First-principles data

When Cu3TeS3Cl [R3m] (under biaxial strain of -1.6% in the (0001) plane) is calculated with PBE, the lowest optical phonon at the zone centre (negative if imaginary) is 48.63 cm⁻¹.
We ran PBEsol on titanium disilicide [Fm-3m] and found that its density of states within about 0.2 eV of the Fermi level is 1.075 states/eV per atom, its mean Fermi velocity is 3.515 10⁵ m/s, its spin polarisation near the Fermi level is 16.76 % and its largest spin moment on one atom is 0.271 μB.
When Co5B2Si2 [P63/mmc] is calculated with PBE, the lattice constant a is 3.443 Å and the lattice constant c is 18.30 Å.
When GeSi4C4Sn [P3m1] (under biaxial strain of -0.8% in the (11-20) plane) is calculated with PBE, the strain normal to the (11-20) plane is 0.546 %.
When In3ScO6 [R3] is calculated with PBE, the formation energy is -1.98 eV/atom.
When Nb [Fm-3m] is calculated with PBEsol, the density is 8.516 g/cm³, the mean distance to the nearest neighbour is 2.948 Å, the lattice constant a is 4.169 Å and the mean distance from the Nb site to its 12 nearest neighbours is 2.948 Å. When Nb (bcc, Im-3m) is measured, the density is 8.6 g/cm³ (293 K).
When CuCo2AuSn2 [P-3m1] is calculated with PET-OMat-S (machine-learned potential), the volume is 15.4 Å³/atom.
When 21R-SiC [R3m] is calculated with GFN1-xTB (tight binding), the electron effective mass is 0.57 m_e. In the lab, SiC (α, P63mc) shows an electron mass of 0.6 m_e (averaged effective mass).
We ran PBE+D3 on Ga3AlP3As [Cm] and found that its volume is 21.3 Å³/atom.
We ran LAK on Ta2V3Si [P63/mmc] and found that its density of states within about 0.4 eV of the Fermi level is 0.966 states/eV per atom.
We ran SevenNet-l3i5 (machine-learned potential) on Ca2ZrTiO6 [P4/mmm] (lattice fixed to that of Sr2ZrTiO6) and found that its shear modulus (Hill average) is 81.58 GPa, its Young's modulus (Hill average) is 206.7 GPa, its elastic constant C11 is 253.5 GPa, its elastic constant C12 is 116.0 GPa, its elastic constant C13 is 76.19 GPa and its elastic constant C33 is 286.6 GPa.
We ran GFN1-xTB (tight binding) on SnGe4Si [P3m1] (-2.25% biaxial strain in the (11-20) plane, other dimensions held) and found that its energy relative to the unstrained cell is 13.30 meV/atom and its mean in-plane stress, positive in tension is -3.980 GPa.